Computed values

With r²SCAN, we obtain for tetragonal Hf2NiPdCu2In2 (space group P-4m2, #115) a bulk elastic modulus of 148 GPa. With r²SCAN, we obtain for NbVW (space group Imma) a bulk elastic modulus of 229 GPa. Calculations on orthorhombic Ba3Ir2Ga3 (space group Cmcm, #63) with r²SCAN yield a bulk elastic modulus of 42 GPa. Calculations on trigonal Ba3Ta2VO9 (space group P-3m1, #164) with r2SCAN+U yield a bulk elastic modulus of 149 GPa.